Formula  Symmetry  Method  Remark  Result
K<sub>2</sub>Ta<sub>2</sub>MoTeO<sub>12</sub>  C2  DFT-HSE06  -  calculated minimum direct energy gap 4.26 eV; crystal density 5.18 g cm⁻³; energy relative to competing phases 19 meV per atom
MnHf<sub>3</sub>Se<sub>7</sub>  P-3  DFT-HSE06  -  calculated minimum direct energy gap 1.61 eV
Na2Mo3Te4  P-1  DFT-HSE06  -  calculated minimum direct energy gap 1.36 eV; calculated band gap in the presence of spin-orbit coupling 1.25 eV
Ba<sub>3</sub>Ca<sub>4</sub>H<sub>12</sub>Cl<sub>2</sub>  P-6  DFT-HSE06  -  calculated minimum direct energy gap 4.42 eV; calculated band gap in the presence of spin-orbit coupling 3.85 eV
Mg<sub>4</sub>TeSe<sub>3</sub>  Pm-3m  DFT-HSE06  -  calculated minimum direct energy gap 2.02 eV; calculated band gap in the presence of spin-orbit coupling 1.82 eV
Ru<sub>2</sub>TaIn  Fm-3m  DFT-HSE06  -  calculated minimum direct energy gap 0.47 eV; calculated band gap in the presence of spin-orbit coupling 0.26 eV
HgZn<sub>3</sub>S<sub>4</sub>  Pmn2<sub>1</sub>  DFT-HSE06  -  calculated minimum direct energy gap 2.41 eV
Ca<sub>2</sub>PbSnTe<sub>4</sub>  P4/mmm  DFT-HSE06  -  calculated minimum direct energy gap 0.58 eV; calculated band gap in the presence of spin-orbit coupling 0.00 eV
AgBi<sub>2</sub>TaTe<sub>2</sub>O<sub>10</sub>  P-1  DFT-HSE06  -  calculated minimum direct energy gap 3.97 eV; calculated band gap in the presence of spin-orbit coupling 3.43 eV; crystal density 7.35 g cm⁻³; energy relative to competing phases 96 meV per atom
BaTmCuS<sub>3</sub>  Pnma  DFT-HSE06  4f levels left out  calculated minimum direct energy gap 1.80 eV; calculated band gap in the presence of spin-orbit coupling 1.79 eV
PbSi<sub>2</sub>O<sub>5</sub>  P2<sub>1</sub>/c  DFT-HSE06  -  calculated minimum direct energy gap 5.27 eV; crystal density 4.94 g cm⁻³
BiCuBr<sub>4</sub>  I4<sub>1</sub>/a  DFT-HSE06  -  calculated minimum direct energy gap 2.51 eV; calculated band gap in the presence of spin-orbit coupling 1.54 eV